First-principles data

Y5PtCu4 (space group P4/mmm)
functional: r2SCAN
plasma energy: 4.76 eV
RMS Fermi velocity: 5.64 ×10⁵ m/s
ρ·λ: 12.6 ×10⁻¹⁶ Ω m²
minimum plasma frequency: 3.92 eV
ω_p,max: 5.13 eV
resistivity × MFP along the best axis: 10.8 ×10⁻¹⁶ Ω m²

Sc4BiAs2 (space group Cmcm)
functional: r2SCAN
plasma energy: 2.22 eV
RMS Fermi velocity: 2.61 ×10⁵ m/s
ρ·λ: 27.5 ×10⁻¹⁶ Ω m²
minimum plasma frequency: 1.21 eV
ω_p,max: 2.66 eV
resistivity × MFP along the best axis: 19.0 ×10⁻¹⁶ Ω m²